Computed values

- a-In–Ga–Zn–O with cation ratio In:Ga:Zn = 2:3:1, O atom (bonded to 2 In and 1 Ga at 1.83 to 2.19 Å), non-defective cell, melt-quench realization 6: HSE06 on r2SCAN geometries (remark: such values missed their lab check; a learned potential made the glass) ¹⁷O QCC (C_Q) 5.76 MHz
- a-In–Ga–Zn–O with cation ratio In:Ga:Zn = 3:2:1, O atom (bonded to 2 In, 1 Ga and 1 Zn; 3.24 Å from the defect) at interstitial H (charge -1; as H on metal; nearest metals In at 1.8 Å, In at 1.9 Å, Ga at 2.9 Å, Ga at 3.0 Å and Ga at 3.1 Å): LAK on r2SCAN geometries (remark: such values missed their lab check; a learned potential made the glass; usually not the lowest form at this charge; includes a lasting rearrangement of the glass) ¹⁷O QCC (C_Q) 1.26 MHz
- a-GaZnO (Ga:Zn = 5:1), O atom (bonded to 2 Ga and 1 Zn; 2.76 Å from the defect) at interstitial H (charge -1; as H on metal; nearest metals Zn at 1.6 Å, Ga at 1.8 Å, Ga at 2.7 Å, Ga at 2.8 Å and Ga at 2.8 Å): r²SCAN (remark: such values missed their lab check; a learned potential made the glass; usually not the lowest form at this charge) ¹⁷O QCC (C_Q) 4.18 MHz, ηQ 0.63
- a-InGaO (In:Ga = 1:2), O atom (bonded to 1 In and 2 Ga at 1.83 to 2.22 Å), non-defective cell, melt-quench realization 4: HSE06 on r2SCAN geometries (remark: such values missed their lab check; a learned potential made the glass) ¹⁷O QCC (C_Q) 4.27 MHz
- a-InGaO (In:Ga = 1:5), O atom (bonded to 3 Ga; 2.81 Å from the defect) at an O vacancy holding one H (charge +1; as H on metal; the missing O was bonded to 3 Ga; nearest metals Ga at 1.5 Å, Ga at 1.9 Å, Ga at 3.4 Å, Ga at 3.6 Å and Ga at 3.6 Å): HSE06 on r2SCAN geometries (remark: such values missed their lab check; a learned potential made the glass; includes a lasting rearrangement of the glass) ¹⁷O QCC (C_Q) 6.31 MHz
- a-In–Ga–Zn–O with cation ratio In:Ga:Zn = 4:1:1, O atom (bonded to 4 In; to 3 In without the defect; 3.08 Å from the defect) at an O vacancy holding one H (charge +1; as H on metal; the missing O was bonded to 3 In; nearest metals In at 2.1 Å, In at 2.2 Å, In at 2.9 Å, In at 3.7 Å and In at 3.7 Å): HSE06 on r2SCAN geometries (remark: such values missed their lab check; a learned potential made the glass) ¹⁷O QCC (C_Q) -2.58 MHz
- a-GaZnO (Ga:Zn = 1:2), O atom (bonded to 1 Ga and 2 Zn; 3.38 Å from the defect) at an O vacancy (charge 0; the missing O was bonded to 3 Ga; nearest metals Ga at 1.4 Å, Ga at 1.7 Å, Ga at 2.4 Å, Zn at 3.4 Å and Zn at 3.7 Å): LAK on r2SCAN geometries (remark: such values missed their lab check; a learned potential made the glass; includes a lasting rearrangement of the glass) ¹⁷O QCC (C_Q) 4.58 MHz
- amorphous Ga-Zn oxide (Ga:Zn = 1:5), O atom (bonded to 1 Ga and 3 Zn at 1.87 to 2.20 Å), defect-free, quenched sample 3: HSE06 on r2SCAN geometries (remark: such values missed their lab check; a learned potential made the glass) ¹⁷O QCC (C_Q) 2.92 MHz